Crystal; Case; Method; Remark; Result
calcium-doped Hf0.5Zr0.5O2 in the polar Pca2_1 phase, Ca on 6.25% of cation sites with compensating V_O on 3.12% of O sites; (001) film with ε_xx = ε_yy = -2% in the film plane, one Hf15Zr15Ca2O62 SQS supercell, homogeneous reversal via space group Pbcm, O atoms traversing the cation planes; PBEsol; not checked against measurements; "ferroelectric switching barrier 122.6 meV per formula unit; energy of the polarization-reversed state with respect to the starting state, for a fixed dopant arrangement 1.1 meV per formula unit; P_s = ΔP/2 along the c axis 63.6 μC cm⁻²"
nitrided SiO2 on the polar faces of 4H-SiC; "interstitial H (charge +1; 1.1 Å into the amorphous SiO2 from the interface at the Si face (0001) of 4H-SiC; nearest its centre are H at 0.0 Å, C at 1.1 Å and H at 1.8 Å) in a stack"; PBEsol on HSE06 geometries; "atoms' shifts narrowly missed their lab check; one small model of the interface"; "initial-state O 1s BE with the defect minus that without it, for one atom 3.5 Å from the defect center 0.44 eV; initial-state N 1s BE with the defect minus that without it, for one atom 3.5 Å from the defect center 0.37 eV; initial-state O 1s BE with the defect minus that without it, for one atom 3.6 Å from the defect center 0.37 eV; initial-state C 1s BE with the defect minus that without it, for one atom 3.8 Å from the defect center 0.49 eV; initial-state ΔBE(C 1s) due to the defect (single atom, lower ΔBE of 2 site types 3.9 Å from defect center) 0.50 eV; defect-induced initial-state C 1s binding-energy shift averaged over 2 atoms 3.9 Å from the defect center (higher-valued of 2 site types at that distance) 0.64 eV"